Computed values

| formula | space group | case | observed | theory | remark | result |
|---|---|---|---|---|---|---|
| cubic Ni<sub>3</sub>Si | Pm-3m | - | Young's modulus 139.3 GPa | PBEsol | - | average Fermi velocity 1.664 10⁵ m/s; Voigt–Reuss–Hill shear modulus 118.2 GPa; Hill Young's modulus E<sub>H</sub> 304.7 GPa; elastic stiffness constant C<sub>11</sub> 354.7 GPa; elastic stiffness constant C<sub>12</sub> 184.6 GPa; elastic stiffness constant C<sub>44</sub> 147.3 GPa |
| hexagonal ordered Zr<sub>0.5</sub>Ti<sub>0.5</sub>N | P-6m2 | - | - | r²SCAN+rVV10 | doubtful | average Fermi velocity 4.309 10⁵ m/s |
| PdCoOS | R3m | - | - | PBEsol | - | average Fermi velocity 2.774 10⁵ m/s |
| Ni | I4/mmm | at 4 GPa | Ni (fcc, Fm-3m) at ambient pressure: ordered moment 0.6 μB (for Ni, 0 K, neutron diffraction) | LDA | - | average Fermi velocity 3.232 10⁵ m/s; highest spin magnetic moment among all atomic sites 0.597 μB |